First-principles data

formula; symmetry; system; theory; nearest-neighbor distance averaged over all atoms [Å]; shortest Ga–neighbor distance in the first coordination shell [Å]; maximum distance from Ga to its first-shell neighbors [Å]
ordered GaTe0.75Se0.25; Pm; sheared by +1.5% between the [100] and [010] axes; r2SCAN+D3(BJ); 2.515; 2.425; 2.683